DFT results

crystal  space group  functional  ΔEf [eV per atom]
W₂Cr₃Si  Amm2  MACE-MPA-0 (machine-learned potential)  0.02